Computed values

Compound, Case, Theory, Remark, Result
reaction Ru(Me-amd)2(CO)2* + O* → Ru(Me-amd)(CO)2* + CH3NC(CH3)(O)NCH3* on Ru(0001), "Me-amd: N,N'-dimethylacetamidinate", harmonic transition-state theory on optB88-vdW//rev-vdW-DF2, "the same calculation in rev-vdW-DF2 missed its lab check on barriers; only an estimate, as no saddle converged", "log10 of the forward rate constant in s⁻¹ (200 °C, per site at unit coverages) 1.1; log10 of the forward rate constant in s⁻¹ (300 °C, per site at unit coverages) 3.3; log10 of the forward rate constant in s⁻¹ (400 °C, per site at unit coverages) 4.9; log10 of the backward rate constant in s⁻¹ (300 °C, per site at unit coverages) 1.6"
reaction of adsorbed SiH4 with adsorbed Cl to give adsorbed SiH3 and adsorbed HCl on Mo(110) pre-covered with 8.9 Cl atoms per nm², 1.12 nm² cell, harmonic transition-state theory on optB88-vdW//rev-vdW-DF2, "the same calculation in rev-vdW-DF2 missed its lab check on clean surfaces' barriers; an adsorbed state may be short-lived; it may split as it lands; a lower path, on which other bonds change too, may exist; only an estimate, as no saddle converged", "log10 of the forward rate constant in s⁻¹ (200 °C, per site at unit coverages) -11.3; log10 of the forward rate constant in s⁻¹ (300 °C, per site at unit coverages) -7.5; log10 of the forward rate constant in s⁻¹ (400 °C, per site at unit coverages) -4.8"